Computed values

With HSE06, we obtain for NaCa2SbO (space group P4/mmm, No. 123) a calculated energy gap of 1.4 eV.

With r²SCAN, we obtain for Sr2La2O5 (space group Cmce) a hole effective mass along the b axis of 1.4 m_e, a mh* along c of 1.7 m_e and an effective mass of holes in the a direction of 24 m_e.

With r²SCAN, we obtain for Y2ScHfN4 (yttrium scandium hafnium nitride) (space group P2/m, No. 10) a shear modulus G of 155 GPa, a tensile modulus of 371 GPa, a Poisson coefficient of 0.20, a theoretical density of 7.36 g/cm^3, a bulk modulus −V(∂P/∂V) of 206 GPa and a universal anisotropy index (5G_V/GR + KV/KR − 6) of 0.01.

Calculations on Y6NiZn5 intermetallic (space group Cmmm, No. 65) with r²SCAN yield a volume of 22 Å3/atom.